formula & symmetry & method & result \\
\hline
trigonal Al₄Ga₂N₃As₃ & P3m1 & MACE-MPA-0 (machine-learned potential) & min. optical phonon freq. at Γ (imag. as negative) 43.18 cm^-1 \\
tetragonal Cs₂TeCl₂Br₄ & I4/mmm & hybrid DFT (HSE06) & V/N 37.7 Å³/atom \\
Sn4Co2PdNi & Amm2 & PET-OMat-S (machine-learned potential) & arithmetic mean of the Voigt and Reuss shear moduli 24.63 GPa; VRH Young's modulus 68.04 GPa; Poisson's ratio (Hill) 0.381; longitudinal wave velocity of the polycrystalline aggregate 3.781 km s⁻¹; polycrystalline shear wave velocity 1.656 km s⁻¹; θ_D^el 214.4 K \\
tetragonal Y₂SiCrO₈ & I4̄ & mBJ & theoretical energy band gap 1.31 eV \\